## monoclinic Sr₆Co₄O₁₃ (C2/m)
r2SCAN+U results
electron effective mass: 4.90 mₑ

## orthorhombic Cs₂RbGaSb₂ (Ibam)
r2SCAN+rVV10 results
number of electrons in occupied 4p states per Ga atom: 2.0
number of electrons in occupied 5s states per Sb atom: 1.6
band center ε_5s − E_VBM of occupied Sb states: -8.14 eV
number of electrons in occupied 5p states per Sb atom: 4.2
band center ε_5p − E_VBM of occupied Sb states: -1.19 eV

## orthorhombic Cu₂AgGa₂ (Cmmm)
r2SCAN meta-GGA results
perceptual lightness L*: 86
CIELAB red-green coordinate a*: 2
b* (CIELAB color): 2
colour coordinate C* (CIELAB): 2

## Ca2PdO4 (Pbam)
r2SCAN meta-GGA results
compression modulus: 126 GPa

## orthorhombic NbCoNi (Cmcm)
r2SCAN meta-GGA results
Nb-site Vzz: 1.01 ×10²¹ V/m²
EFG asymmetry parameter η at the Nb site: 0.79
size of the Nb NMR quadrupolar coupling CQ: 7.82 MHz
highest ν_NQR(Nb): 1.23 MHz
Co-site Vzz: -0.94 ×10²¹ V/m²
EFG asymmetry parameter η at the Co site: 0.41

## EuYbSn (P63/mmc)
r2SCAN meta-GGA results
450 nm reflectance: 46 %
550 nm reflectance: 49 %
633 nm reflectance: 48 %
650 nm reflectance: 48 %

## orthorhombic TlCoUS₃ (Cmcm)
r2SCAN meta-GGA results
computed electronic band gap: 0.00 eV

## triclinic C₁₀H₁₀ClCrNO₃ (P1̄)
r2SCAN+rVV10 results
∂Eg/∂p: -113 meV/GPa
computed hydrostatic deformation potential of the gap (dE_g/dlnV): 1.33 eV
computed volume deformation potential of the minimum direct band gap: 1.50 eV
hydrostatic bulk modulus: 11.8 GPa

## triclinic C₁₄H₁₂N₂O₄ (P1̄)
r2SCAN+rVV10 results
mean net atomic charge of C from Bader analysis: 0.39 e
mean net atomic charge of H from Bader analysis: 0.17 e
mean net atomic charge of O from Bader analysis: -1.24 e
mean net atomic charge of N from Bader analysis: -1.28 e

## tetragonal BaZnIn₃ (I4̄m2)
r2SCAN meta-GGA results
mean net atomic charge of Ba from Bader analysis: 1.25 e
mean net atomic charge of Zn from Bader analysis: -0.22 e
mean net atomic charge of In from Bader analysis: -0.34 e

## monoclinic Sr₃AuIn₃ (C2/m)
r2SCAN meta-GGA results
Sr 4d contribution to N(EF) in states per eV per Sr atom: 0.49
Au 5d contribution to N(EF) in states per eV per Au atom: 0.10
In 5s contribution to N(EF) in states per eV per In atom: 0.039
In 5p contribution to N(EF) in states per eV per In atom: 0.79

## tetragonal VNi₁₅Ge₄ (P4/mmm)
r2SCAN meta-GGA results
mean net atomic charge of V from Bader analysis: 1.17 e
mean net atomic charge of Ni from Bader analysis: -0.13 e
mean net atomic charge of Ge from Bader analysis: 0.20 e